r²SCAN run on Ho2RuB6 (Pbam) finished: density of states at the Fermi level = 0.085 per eV per atom